DFT results

Within r²SCAN, tetragonal RhZn₄ (space group I4/m) is found to have a unscreened plasma energy of free electrons of 5.97 eV, a least unscreened plasma energy over polarisations of 5.91 eV, a lowest plasmon of 14.36 eV, a plasmonic quality −ε1/ε2 at 633 nm of 0.16, a sunlight absorbed by an opaque piece of 39 % and a daylight through a 10 nm film of 23 %.
Within r²SCAN, LuNi2SiH (space group Cmcm) is found to have a unscreened plasma energy of free electrons of 4.00 eV, a least unscreened plasma energy over polarisations of 3.00 eV, a lowest plasmon of 17.64 eV, a sunlight absorbed by an opaque piece of 52 %, a daylight through a 10 nm film of 31 % and a width of hyperbolic range of 0.00 eV.